1. an O vacancy with added 2 H near the interface of amorphous Al2O3 on amorphous InGaZn4O7, 1.0 Å into the amorphous InGaZn4O7 from interface 1: r2SCAN meta-GGA (remark: one site in one model; shallow levels aren't counted; the passivant doesn't stay bonded at the defect) thermodynamically stable charge state for all Fermi levels in the gap of amorphous InGaZn4O7 4 e
2. V_O–2F complex near the interface of a-HfO2 on a-InGaZn4O7, 0.9 Å into the a-InGaZn4O7 from interface 2: HISS (remark: one site in one model; shallow levels aren't counted) thermodynamically stable charge state for all Fermi levels in the gap of amorphous InGaZn4O7 0.00 e